Simulation summary

Al2Cu3Y [#63], lanthanum on the yttrium site, 1 in every 4 substituted / PET-OMat-S (machine-learned potential) / substitution energy -0.12 eV
Cd4KRbCs2Sb2As2 [#1] / r²SCAN / ΔEf -0.52 eV/atom
CuLi2AsS4 [#121], chlorine on the sulfur site, 1 in every 20 substituted / LDA+U / net spin magnetisation per cell 1 μ_B / maximum atom-resolved spin moment 0.215 μ_B
(10-10) Bi2ZnSr6 surface [#189], 15.3-Å-thick slab / HSE12 (remark: doubtful: it includes the strain energy of another functional's geometry) / surface formation energy 0.38 J m⁻²